Calculated properties

## ordered Hf$_{0.5}$Zr$_{0.5}$O$_{2}$ [#65], Sr-for-Zr substitution
r2SCAN with HSE06 band edges + a polaron self-interaction correction results
remark: such peaks were too low in GaN
vertical emission energy for radiative electron capture by the -1 state: 3.16 eV

## Aurivillius-phase strontium bismuth tantalum oxide [#36], As-for-Ta substitution
r2SCAN with HSE06 band edges + a polaron self-interaction correction results
remark: such peaks were too low in GaN
vertical emission energy for radiative electron capture by the +1 state: 1.87 eV